Calculated properties

Within r2SCAN+U, Co$_{3}$Sb$_{4}$O$_{6}$F$_{6}$ in R3 is found to have a vibrational free energy at 50 K of 51 meV atom⁻¹, a vibrational free energy at 100 K of 48 meV atom⁻¹, a vibrational free energy at 200 K of 34 meV atom⁻¹, a vibrational free energy at 298 K of 12 meV atom⁻¹, a vibrational free energy at 600 K of -97 meV atom⁻¹ and a vibrational free energy at 1000 K of -298 meV atom⁻¹. the barium selenide Ba$_{2}$Se$_{3}$ in Cmc2$_{1}$ was studied in r2SCAN+rVV10, where its vibrational free energy at 50 K equals 17 meV atom⁻¹, its vibrational free energy at 100 K equals 8 meV atom⁻¹, its vibrational free energy at 200 K equals -23 meV atom⁻¹, its vibrational free energy at 298 K equals -66 meV atom⁻¹, its vibrational free energy at 600 K equals -242 meV atom⁻¹ and its vibrational free energy at 1000 K equals -537 meV atom⁻¹. SrHBr in P4/nmm was studied in DFT-r2SCAN, where its vibrational free energy at 50 K equals 65 meV atom⁻¹, its vibrational free energy at 100 K equals 60 meV atom⁻¹, its vibrational free energy at 200 K equals 41 meV atom⁻¹, its vibrational free energy at 298 K equals 14 meV atom⁻¹, its vibrational free energy at 600 K equals -104 meV atom⁻¹ and its vibrational free energy at 1000 K equals -316 meV atom⁻¹. Within DFT-r2SCAN, the magnesium vanadium sulfide MgV$_{4}$S$_{8}$ in F-43m is found to have a vibrational free energy at 50 K of 47 meV atom⁻¹, a vibrational free energy at 100 K of 45 meV atom⁻¹, a vibrational free energy at 200 K of 34 meV atom⁻¹, a vibrational free energy at 298 K of 14 meV atom⁻¹, a vibrational free energy at 600 K of -89 meV atom⁻¹ and a vibrational free energy at 1000 K of -284 meV atom⁻¹. Within r2SCAN+rVV10, Y$_{2}$MgSe$_{4}$ spinel is found to have a vibrational free energy at 50 K of 27 meV atom⁻¹, a vibrational free energy at 100 K of 23 meV atom⁻¹, a vibrational free energy at 200 K of 2 meV atom⁻¹, a vibrational free energy at 298 K of -31 meV atom⁻¹, a vibrational free energy at 600 K of -174 meV atom⁻¹ and a vibrational free energy at 1000 K of -423 meV atom⁻¹. Within r2SCAN+rVV10, indium bismuthide (InBi) in P4/nmm is found to have a vibrational free energy at 50 K of 11 meV atom⁻¹, a vibrational free energy at 100 K of 0.0 meV atom⁻¹, a vibrational free energy at 200 K of -38 meV atom⁻¹, a vibrational free energy at 298 K of -89 meV atom⁻¹, a vibrational free energy at 600 K of -287 meV atom⁻¹ and a vibrational free energy at 1000 K of -611 meV atom⁻¹. Within r2SCAN+U, the calcium titanium oxide Ca$_{4}$Ti$_{4}$O$_{11}$ in P1 is found to have a vibrational free energy at 50 K of 62 meV atom⁻¹, a vibrational free energy at 100 K of 61 meV atom⁻¹, a vibrational free energy at 200 K of 53 meV atom⁻¹, a vibrational free energy at 298 K of 36 meV atom⁻¹, a vibrational free energy at 600 K of -50 meV atom⁻¹ and a vibrational free energy at 1000 K of -221 meV atom⁻¹. the nickel gallium fluoride NiGaF$_{6}$ in R-3 was studied in r2SCAN+U, where its vibrational free energy at 50 K equals 57 meV atom⁻¹, its vibrational free energy at 100 K equals 56 meV atom⁻¹, its vibrational free energy at 200 K equals 46 meV atom⁻¹, its vibrational free energy at 298 K equals 29 meV atom⁻¹, its vibrational free energy at 600 K equals -64 meV atom⁻¹ and its vibrational free energy at 1000 K equals -243 meV atom⁻¹. Within DFT-r2SCAN, fluorite CdF2 in Fm-3m is found to have a vibrational free energy at 50 K of 42 meV atom⁻¹, a vibrational free energy at 100 K of 39 meV atom⁻¹, a vibrational free energy at 200 K of 25 meV atom⁻¹, a vibrational free energy at 298 K of 1 meV atom⁻¹, a vibrational free energy at 600 K of -113 meV atom⁻¹ and a vibrational free energy at 1000 K of -323 meV atom⁻¹. Cu$_{3}$AsSeS$_{3}$ in Cm was studied in DFT-r2SCAN, where its vibrational free energy at 50 K equals 33 meV atom⁻¹, its vibrational free energy at 100 K equals 29 meV atom⁻¹, its vibrational free energy at 200 K equals 10 meV atom⁻¹, its vibrational free energy at 298 K equals -19 meV atom⁻¹, its vibrational free energy at 600 K equals -152 meV atom⁻¹ and its vibrational free energy at 1000 K equals -386 meV atom⁻¹. Within DFT-r2SCAN, ThCr2Si2-type SrCo$_{2}$Si$_{2}$ in I4/mmm is found to have a vibrational free energy at 50 K of 46 meV atom⁻¹, a vibrational free energy at 100 K of 44 meV atom⁻¹, a vibrational free energy at 200 K of 31 meV atom⁻¹, a vibrational free energy at 298 K of 10 meV atom⁻¹, a vibrational free energy at 600 K of -97 meV atom⁻¹ and a vibrational free energy at 1000 K of -297 meV atom⁻¹. the silver aluminum fluoride Ag$_{6}$AlF$_{12}$ in R-3 was studied in DFT-r2SCAN, where its vibrational free energy at 50 K equals 38 meV atom⁻¹, its vibrational free energy at 100 K equals 34 meV atom⁻¹, its vibrational free energy at 200 K equals 15 meV atom⁻¹, its vibrational free energy at 298 K equals -14 meV atom⁻¹, its vibrational free energy at 600 K equals -143 meV atom⁻¹ and its vibrational free energy at 1000 K equals -374 meV atom⁻¹.